NbCoSi (Pnma), r2SCAN cell and atomic positions, with c > a > b; PBEsol + Boltzmann transport with a constant mean free path (remark: not checked against measurements); Δρ$_⊥$/ρ$_0$ (orbital, averaged over three axes, Bλ = 100 T·nm) 2.4 %; Δρ$_⊥$/ρ$_0$ (orbital, averaged over three axes, Bλ = 1000 T·nm) 80 %; orbital Δρ/ρ (B ∥ I, three-axis average, Bℓ = 100 T nm) 1.0 %; orbital Δρ/ρ (B ∥ I, three-axis average, Bℓ = 1000 T nm) 21 %
SiH3(NiPr2) adsorbed on amorphous Al2O3 with 7.2 F per nm², coverage 0.90 per nm², intact; rev-vdW-DF2//r²SCAN+rVV10 (remark: not checked against measurements; one small patch, and a learned potential made the glass; the surface is metastable, as it has a lower form; a bond of the surface opens); adsorption energy (negative if bound) -1.17 eV
LaZn$_2$ (Imma), r2SCAN-optimized geometry with lattice parameters a < c < b; HSE06 hybrid DFT; ρλ along the a axis at constant λ 14.7 ×10⁻¹⁶ Ω m²; resistivity–mean free path product for transport along b, constant-λ approximation 13.1 ×10⁻¹⁶ Ω m²; ρ₀λ product along c (constant mean free path approximation) 16.3 ×10⁻¹⁶ Ω m²; ρ×λ figure of merit (constant mean free path, from the isotropic average of the conductivity tensor) 14.6 ×10⁻¹⁶ Ω m²
AlF$_2$* → AlF* + F* on Al/Ir-terminated IrAl(110); harmonic transition-state theory on optB88-vdW//rev-vdW-DF2 (remark: the same calculation in rev-vdW-DF2 missed its lab check on barriers); log10(k$_1$/s⁻¹), forward step, T = 200 °C 3.0; log10(k$_1$/s⁻¹), forward step, T = 300 °C 4.8; log10(k$_1$/s⁻¹), forward step, T = 400 °C 6.1; lg(k$_{rev}$/s⁻¹) at 300 °C, site-normalised, unit coverages 11.3
BH2Cl adsorbed on Rh(211); RPBE//rev-vdW-DF2 (remark: the same calculation in rev-vdW-DF2 missed its lab check); adsorption energy E$_{ads}$ (negative = bound) -1.60 eV; ΔE$_{form}$ with BH$_3$, HCl and H$_2$ gases as the energy reference -2.48 eV
gas-phase ion-pair formation e⁻ + Mg(thd)2 → Mg(thd)⁺ + thd⁻ + e⁻, thd: 2,2,6,6-tetramethyl-3,5-heptanedionato; PBE0-D3(BJ)//ωB97X-D3(BJ) (remark: not checked against measurements); reaction threshold energy from thermochemistry at 0 K 8.54 eV
surface step MoI$_4$* + SiH$_3$* → MoI$_3$* + SiH$_3$I* on the silicon-terminated (110) face of Mo$_3$Si; harmonic transition-state theory on RPBE//rev-vdW-DF2 (remark: a lower minimum lies just before the saddle; only an estimate, as no saddle converged); log10 of the forward rate constant in s⁻¹ at 200 °C, per site at unit coverages 2.2; log10 of the forward rate constant in s⁻¹ at 300 °C, per site at unit coverages 4.1; log10 of the forward rate constant in s⁻¹ at 400 °C, per site at unit coverages 5.4
the aqueous equilibrium [TaCl5(H2O)] + Cl⁻ ⇌ [TaCl6]⁻ + H2O; ωB97M-V/C-PCM//B3LYP-D4 with no outer waters (remark: the same calculation in ωB97M-V/SMD missed its lab check); log₁₀ K$_{bind}$ (25 °C) 8.3
a shorted capacitor of tetragonal (P4mm) KNbO3 (001) between VN(001) electrodes, 17 cation planes thick, ending in KO, rock-salt VN strained to fit the film, abrupt single-domain model, polarity named as it started; r²SCAN+rVV10 (remark: not checked against measurements; the film lost most of its polarization as it relaxed; carriers spilled into the film in r2SCAN+rVV10, so barriers and fields reflect a pinned band edge, not the interface; rough, as the potential in the film isn't linear); out-of-plane E-field in the film (negative if depolarizing) -0.1 MV/cm
amorphous InGaZnO$_4$ generated with a cooling rate of 270 K/ps, O atom (neighbours Ga at 1.84 Å (which has 4 O), Ga at 1.95 Å (5 O), In at 2.13 Å (5 O)), defect-free, melt-quenched sample 3; LAK ΔSCF on r²SCAN geometries (remark: not checked against measurements; a learned potential made the glass); O 1s chemical shift in binding energy, referenced to the average of all O sites in the defect-free film 0.29 eV
4H polytype of SiC (P6₃mc) with gallium substituted for 2.08% of its silicon atoms (1.0×10²¹ dopants per cm³), ordered array of neutral impurities on hexagonal (h) sites, 4 nearest-neighbor C, pure host's r2SCAN lattice, local symmetry 3m, spin-orbit coupling neglected; r2SCAN meta-GGA (remark: not checked against measurements; another form is close in energy, and other methods may prefer it); energy shift on doping of the lowest component of the split conduction band minimum 0.057 eV; spectral weight (split conduction band edge, lowest level) 87 %; E(2nd-lowest split CBM level, doped) − E$_{CBM}$(undoped) 0.251 eV; spectral weight of the second-lowest CBM-derived level 12 %
clean NiSi(010) surface (indexed in Pnma with b as the shortest axis), C atom (in C2H5Ga; bonded to 2 H, C and Ga) of reacted GaEt3 (split into C2H5Ga (on Ni) and 2 × C2H5 (on Si)), surface coverage 0.89 nm⁻²; PBEsol ΔSCF on r²SCAN+rVV10 geometries (remark: its lab check passed, but had no case like this; the thin slab distorts; the surface is metastable, as it has a lower form; other products may be lower); E$_B$(C 1s) (E$_F$ = 0, calibrated to one experimental line) 284.15 eV
decomposition of adsorbed Si(CH$_3$)$_2$(OC(CH$_3$)(CHC(CH$_3$)(O))) to adsorbed Si(CH$_3$)(OC(CH$_3$)(CHC(CH$_3$)(O))) and adsorbed CH$_3$ on Mo(110); harmonic transition-state theory on optB88-vdW//rev-vdW-DF2 (remark: the same calculation in rev-vdW-DF2 missed its lab check on barriers); log10(k$_1$/s⁻¹), forward step, T = 200 °C 7.8; log10(k$_1$/s⁻¹), forward step, T = 300 °C 8.7; log10(k$_1$/s⁻¹), forward step, T = 400 °C 9.3; lg(k$_{rev}$/s⁻¹) at 300 °C, site-normalised, unit coverages 5.2
the aqueous reaction H2O + GeH(GeH3)3 → GeH4 + GeH(OH)(GeH3)2, undissociated molecules at 1 mol/L in pure water, no explicit solvent; LC-ωPBE-D3(BJ)/SMD//B3LYP-D4 (remark: checked against only a few measurements); ΔG at 25 °C 20.4 kJ/mol
polar o-phase (Pca21) Hf$_{0.5}$Zr$_{0.5}$O$_2$ (001) film with 4 layers of metal ions and vacuum on both sides, P$_s$ along c, interleaved Hf and Zr atomic layers, H⁺(ads) on the negative surface and OH⁻(ads) on the positive, 1 each per 26 Å² cell; r²SCAN+rVV10 (remark: not checked against measurements; rough, as the bare film leaves this phase); total-energy change per pair of compensating surface charges, relative to the bare film, with H$_2$O consumed (negative if favored) -1.111 eV
S substituting for Al at the Σ3 (111)[1$\bar{1}$0] symmetric tilt grain boundary in RhAl with the CsCl structure, areal solute density 1/0.61 nm⁻²; GGA-PBEsol (remark: not checked against measurements; the fracture surfaces are metastable); solute-induced change in the work of separation per solute atom in the Rice-Wang model, lowest-energy site on either fracture surface (negative = embrittling) -2.13 eV
gas-phase reaction of AlF$_3$ with HN(CH$_3$)$_2$ to form Al(N(CH$_3$)$_2$)F$_2$ by proton transfer and HF elimination; ωB97X-D3(BJ); reacting Al-F bond length in reactant 1 1.64 Å; Mayer bond order of the reacting Al-F bond in the first reactant 1.15; Hirshfeld atomic charge on aluminum in reactant 1 0.86 e; bond distance d(H–N) (reactant 2, reacting bond) 1.01 Å; H-N Mayer BO (reacting bond, reactant 2) 0.98
aqueous conversion of [Fe(C2H3O2)(H2O)5]²⁺ (octahedral, sextet, ligand bound by 1 carboxyl O) to [Fe(C2H4O2)(OH)(H2O)4]²⁺ (octahedral, sextet, ligand bound by 1 carboxyl O, protonated at carboxyl O), balanced by liquid water; ligand, in any protonation state: acetate; ωB97M-V/SMD//B3LYP-D4 with 12 explicit outer waters and a learned potential's vibrations (remark: not checked against measurements; unsure by about 10 kJ/mol); change in standard Gibbs free energy at 25 °C 7.0 kJ/mol
gas-phase reaction Al(N(CH3)2)Br2 → Al(N(CH3)2)Br + Br; r²SCAN+rVV10//PBE0-D3(BJ) (remark: not checked against measurements); molar enthalpy of reaction at 298 K 416.5 kJ/mol
ZrO$_2$ (zirconium(IV) oxide) (P4$_2$/nmc), platinum interstitial; HSE06 hybrid DFT; nearest-neighbour Pt–O distance, charge state +5 1.95 Å; nearest-neighbour Pt–O distance, charge state +4 1.98 Å; nearest-neighbour Pt–O distance, charge state +2 1.96 Å; nearest-neighbour Pt–O distance, charge state 0 1.96 Å
an O vacancy near the interface of SiO2 on GaN(1-100), 0.7 Å into the amorphous SiO2 from interface 2, at a site bonded to 1 Ga + 1 Si; HSE06 hybrid DFT (remark: one site in one model; not converged with the cell's size; this method missed its lab check); effective electron correlation energy, U_eff, of the defect in charge state +1 -0.82 eV
amorphous phase of In-Ga-Zn-O with 1:1:4 cation stoichiometry, O atom (neighbours Zn at 1.92 Å (which has 4 O), Zn at 1.95 Å (4 O), In at 2.15 Å (6 O); 2.3 Å from the defect) at an O vacancy (charge +2; the missing O was bonded to 2 In, 1 Ga and 1 Zn; nearest metals In at 1.9 Å, Zn at 2.0 Å, Ga at 2.4 Å, In at 2.6 Å and Zn at 3.2 Å); LAK ΔSCF on r²SCAN geometries (remark: not checked against measurements; a learned potential made the glass; without the cell's charged background, about 0.2 eV higher per unit of positive charge); O 1s chemical shift in binding energy, referenced to the average of all O sites in the defect-free film -0.05 eV
Ti(C$_2$H$_5$)Cl$_3$(ads) → TiCl$_3$(ads) + C$_2$H$_5$(ads) on γ-TiAl(110) with Al termination; harmonic transition-state theory on r²SCAN+rVV10//rev-vdW-DF2 (remark: the same calculation in rev-vdW-DF2 missed its lab check on barriers; the slab's lower magnetic state isn't used); log10(k$_1$/s⁻¹), forward step, T = 200 °C 6.5; log10(k$_1$/s⁻¹), forward step, T = 300 °C 7.8; log10(k$_1$/s⁻¹), forward step, T = 400 °C 8.7
gaseous Al2(dmae)2Cl4 in the saturated vapor over solid Al2(dmae)2Cl4, hypothetical molecular crystal, P21/c, primitive cell containing 2 f.u., structure prototype: the Ga analog; rev-vdW-DF2 (remark: this method missed its lab check on differences between like compounds; melting and decomposition are ignored; this method overstates metal-organics' vapor pressures, on average over tenfold; this functional's sublimation energies depend on the pseudopotentials); mole fraction x at the 1 Torr vapor-pressure temperature 0.99
gaseous ZrOF⁻, singlet, anion of: fluorooxozirconium; ωB97X-D3(BJ); Hirshfeld charge of the zirconium atom -0.09 e; Hirshfeld charge of the oxygen atom -0.56 e; Hirshfeld charge of the fluorine atom -0.35 e
clean TiN(100), trimethoxy(propyl)silane adsorbed, surface cell area 1.16 nm²; rev-vdW-DF2//r²SCAN+rVV10 (remark: not checked against measurements; crowded by its periodic images); adsorption energy of the intact molecule, negative when bound -1.92 eV
ZrCl$_4$ adsorbed on amorphous HfO$_2$ with 6.7 F per nm², molecularly adsorbed at 0.84 per nm²; r²SCAN+rVV10 (remark: one small patch, and a learned potential made the glass; the surface is metastable, as it has a lower form; a bond of the surface opens); Bader charge on the adsorbate (net, positive for electron loss) 0.03 e; E$_{vac}$(after adsorption) − E$_{vac}$(before adsorption) 0.37 eV
amorphous phase of In-Ga-Zn-O with 1:3:2 cation stoichiometry, Zn atom (bonded to 5 O at 1.96 to 2.24 Å), defect-free, melt-quenched sample 1; HSE06 on r²SCAN geometries (remark: such values missed their lab check; a learned potential made the glass); ⁶⁷Zn C_Q -20.8 MHz
Sc$_3$OsC$_4$ (Immm), crystal structure from r²SCAN, cell edges a, b, c in order of increasing length; r²SCAN with spin–orbit coupling; areal ballistic conductance for transport normal to the (111) plane 0.437 ×10¹⁵ S/m²
amorphous ternary oxide containing indium and gallium in a mole ratio of 1 to 5, O atom (bonded to 3 Ga; 3.97 Å from the defect) at an O vacancy (charge +2; the missing O was bonded to 3 Ga; nearest metals Ga at 2.0 Å, Ga at 2.2 Å, Ga at 2.3 Å, Ga at 3.2 Å and Ga at 3.9 Å); r2SCAN meta-GGA (remark: not checked against measurements; a learned potential made the glass; without the cell's charged background, about 0.2 eV higher per unit of positive charge; with the core hole its sign may differ); initial-state O 1s binding energy relative to the average for oxygen in the defect-free film 0.51 eV; ΔE$_B$(O 1s, initial state) with respect to the same site in the defect-free cell 0.45 eV
InP (indium monophosphide) (F$\bar{4}$3m), shear plane (111), shear direction [11$\bar{2}$], isotropic tension held at 2 GPa, remaining stresses relaxed, with the hydrostatically expanded crystal as the stress and strain reference; r2SCAN meta-GGA; ΔV/V$_0$ at shear strain γ = 1.4% 0.0 %; ΔV/V$_0$ at shear strain γ = 3.5% 0.0 %; ΔV/V$_0$ at shear strain γ = 7% -0.1 %; ΔV/V$_0$ at shear strain γ = 10.5% -0.3 %; ΔV/V$_0$ at shear strain γ = 14% -0.6 %; ΔV/V$_0$ at shear strain γ = 17.5% -0.9 %
aluminum (110) surface, bare before adsorption, with 17.8 × 10¹⁴ F atoms/cm² adsorbed, removal of one surface atom as Al(g), 0.90 nm² supercell; rev-vdW-DF2//r²SCAN+rVV10 (remark: not checked against measurements; a rebuilt layer, which a real surface needn't reach; an upper bound); lowest removal energy found among the sites, with any ligands supplied by the surface 3.74 eV